Calculated properties

1. D024 TiPd3 (P63/mmc), In substituting for Pd (site 2 of 2), 1 in 36: SevenNet-0 (machine-learned potential) substitutional energy 0.46 eV